First-principles data

compound  case  functional  result
gaseous SeMe(hmds)  hmds: bis(trimethylsilyl)amido  PBE0-D3(BJ)  Se-C distance (centre to ligand) 1.939 Å; Se-N distance (centre to ligand) 1.864 Å; intrinsic atomic orbital charge on the central Se 0.31 e; Bader charge on the central Se 0.43 e
gaseous Se(vinyl)Cl  name: chloro(vinyl)selenium  ωB97X-D3(BJ)  Se-C distance (center to ligand) 1.887 Å; Se-Cl distance 2.147 Å; C-Se-Cl angle 100 degrees
gaseous SeMe(SMe)⁻  doublet, anion of: (methanethiolato)(methyl)selenium  ωB97X-D3(BJ)  Se-C distance (center to ligand) 1.952 Å; Se-S distance 2.807 Å; C-Se-S angle 87 degrees
gaseous SeMe(NCO)⁺  doublet, cation of: (isocyanato)(methyl)selenium  ωB97X-D3(BJ)  Se-C distance (center to ligand) 1.911 Å; Se-N distance 1.756 Å; C-Se-N angle 97 degrees
gaseous SeMeBr  name: bromo(methyl)selenium  ωB97X-D3(BJ)  Se-C distance 1.934 Å; Se-Br distance 2.302 Å; Br-Se-C angle 97 degrees
gaseous Se(iBu)Cl  -  PBE0-D3(BJ)  Se-C distance (centre to ligand) 1.943 Å; Se-Cl distance (centre to ligand) 2.166 Å; intrinsic atomic orbital charge on the central Se 0.26 e; Bader charge on the central Se 0.38 e